Computed values

Crystal & Case & Method & Remark & Result \\
\hline
bare W(110) & reaction [I]* + HfCl4 → Cl* + [I]HfCl3* at a full inhibitor layer of iodoethane (bound by EtI → C2H4* + I* + ½ H2; 2.7 per nm²), less one molecule per cell,, 1.48 nm² cell & rev-vdW-DF2//r2SCAN+rVV10 & not checked against measurements; the reference layer relaxed to a lower form & transition-state energy (relative to the separated reactants) -1.31 eV; activation barrier (from the adsorbed state) 0.36 eV; reaction energy (from the separated reactants to the adsorbed products) -1.98 eV; reaction energy (from the separated reactants to the separated products) 1.24 eV \\
amorphous SiO2 with 4.1 OH per nm² & reaction [C4H11O2Si]* + Mo(CO)6 → [C4H11O2Si]Mo(CO)5* + CO at a full inhibitor layer of butyltrihydroxysilane (bound by Si(nBu)(OH)3 + H* → SiC4H11O2* + H2O; 2.8 per nm²), 1.45 nm² cell & ωB97M-V//r2SCAN+rVV10 & not checked against measurements; an unconfirmed saddle; one patch of a glass that a learned potential made; the slab has a lower form & transition-state energy (relative to the separated reactants) 0.65 eV; activation barrier (from the adsorbed state) 1.37 eV \\
bare (0001) face of ruthenium & reaction [CH3O3S]* + Ru(EtCp)2 → EtCp* + [CH3O3S]Ru(EtCp)* (Ru(EtCp)2 = bis(ethylcyclopentadienyl)ruthenium) at a full inhibitor layer of methanesulfonic acid (bound by MeSO3H → CH3SO3* + ½ H2; 5.7 per nm²), in-plane cell area 1.57 nm² & rev-vdW-DF2//r2SCAN+rVV10 & not checked against measurements; a surface atom is drawn up, over an unknown barrier; an inhibitor lifts off the surface, over an unknown barrier; from a constrained structure, not a true saddle; includes a rearrangement of the surface; its electronic state is in doubt & transition-state energy (relative to the separated reactants) 6.93 eV; activation barrier (from the adsorbed state) 7.61 eV \\